formula	space group	method	result
RbRu2(P2O7)2	P-1	HSE06	theoretical least direct gap 1.09 eV
RbAsF6	R-3m	HSE06	theoretical least direct gap 8.28 eV; theoretical band gap with spin-orbit coupling 8.17 eV
NaMoSiO5	C2/c	HSE06	theoretical least direct gap 1.30 eV
monoclinic Ca₄EuO(BO₃)₃	Cm	HSE06	theoretical least direct gap 3.57 eV
triclinic Li₉CrN₅	P1̄	r²SCAN	theoretical least direct gap 1.38 eV
monoclinic Li₂TaO₃	C2/m	HSE06	theoretical least direct gap 2.04 eV; theoretical band gap with spin-orbit coupling 1.46 eV; theoretical least direct gap with spin-orbit coupling 2.03 eV
orthorhombic SrSbO₂Te	Cmcm	HSE06	theoretical least direct gap 0.55 eV
Pu2P3N7	P21212	HSE06	theoretical least direct gap 2.79 eV